1. monoclinic HfO2 (P21/c), F on O's site, on the O site with 3 Hf neighbours at a mean 2.08 Å, net spin 1 μB at charge 0 and 0 μB at charge -1: HSE06 (remark: such barriers missed their lab check, and real ones can be far lower) classical barrier to electron trapping by the defect in charge state 0, from configuration-coordinate curves 0.14 eV